Within r²SCAN, an orthorhombic magnesium germanium nitride(120) slab in #33 is found to have a surface energy of 1.95 J/m2.

a GaAl₃As₄(213̄0) slab in #186 was studied in r²SCAN, where its surface energy equals 0.73 J/m2.

an AcGaN₂(101) slab in #19 was studied in r²SCAN, where its surface energy equals 1.08 J/m2.

The (101) surface of HfZr2N4 in C2/m was studied in r²SCAN, where its surface energy equals 1.83 J/m2.